First-principles data

| Formula | Symmetry | Method | Remark | Energy of mixing from Mg2Sc2Ni and In2Sc2Ni in the I4/mmm structure [meV/atom] |
|---|---|---|---|---|
| MgInSc$_2$Ni | Cmcm, #63 | GGA-PBEsol | doubtful: the cell and its end members may not have kept one structure | -76.32 |